Computed values

Crystal; Space group; Case; Method; Remark; Ionization energy [eV]
InS; -; sheet; PBE+D4; -; 6.55
HfPtS4; No. 10; 2D slab, 1 layer thick; HSE06@PBE; doubtful: the cell's symmetry or starting geometry may have kept it from a lower structure; 6.48
ordered InTe0.5Se0.5; -; 2D slab; r2SCAN; -; 5.44
scheelite-type BaWO4; I41/a; (001) surface, 12.9 Å film; optB88-vdW; -; 6.79
Ga3AlN4; C2/m; (010) surface, 7.5 Å film; HSE06; doubtful: the step to a band edge, which was taken from another method's bands, may not hold here; 5.16
(010)-oriented ordered Zr0.5Ti0.5O2 surface; No. 11; slab thickness = 5.4 Å; WC; -; 7.17
InN; F-43m; (110) surface, 8.9 Å film; TPSS; -; 5.07
GeSb2Se2Te2; No. 160; 2D slab, 1 layer thick; LDA+SOC; doubtful; 4.78
4H-Ge; P63/mmc; (0001) surface, 20.0 Å film, hydrogen-capped; rSCAN; -; 4.52
MgZn3O4; R3m; (11-20) surface, 8.1 Å film; PBE+D3(BJ); -; 5.72
Cd2HgSeTe2; P3m1; (11-20) surface, 9.0 Å film; PBE; -; 5.22
SnGeHf2O6; -; Zr substituting for Hf in a sheet, 1 in 6; LAK; doubtful; 6.24